Computed values

HSE gives O interstitial near the amorphous SiO2/amorphous InGaZnO4 interface (1.8 Å into the amorphous SiO2 from interface 1, bonded to 2 Si at charge +2, bonded to 2 Si at charge -2) (remark: one site in one model; includes a wider rearrangement of the stack; the defect moves or rebonds away from this site; not converged with the cell's size; an unsure charge correction; its depth differs with its charge; this method missed its lab check) a +2/0 trap level above the valence band edge of amorphous InGaZnO4 of 1.09 eV, a (+2/0) charge transition level below the CBM of amorphous InGaZnO4 of 1.53 eV, a +2/0 trap level above the valence band edge of amorphous SiO2 of 1.59 eV and a (+2/0) charge transition level below the CBM of amorphous SiO2 of 5.88 eV.